First-principles data

W-Mo compound WMo3 (Fm-3m, No. 225), (3 3 1) slab by LDA → surface energy per unit area 3.55 J/m2
A15 AuNb3(2 2 1) surface by r2SCAN+rVV10 → surface energy per unit area 2.69 J/m2
La-Pd compound LaPd5 (P6/mmm, No. 191), (20-21) slab by r2SCAN → surface energy per unit area 1.43 J/m2
B2 RuGa (Pm-3m), (211) surface by r2SCAN → surface energy per unit area 2.16 J/m2
V-Ru-Be compound V2Ru3Be (P-3m1, No. 164), (01-14) slab by r2SCAN → surface energy per unit area 3.27 J/m2
Nb-Au-Al compound NbAuAl2 (P4/mmm, No. 123), (1 0 2) slab by r2SCAN → surface energy per unit area 1.15 J/m2
tetragonal double perovskite GaSr2SbO6(2 1 1) surface by r2SCAN (remark: may be polar) → surface energy per unit area 1.43 J/m2
nickel osmium antimonide (NiOsSb6) (C2/m, No. 12), (1 1 0) slab, without spin polarization by PBEsol → surface energy per unit area 1.01 J/m2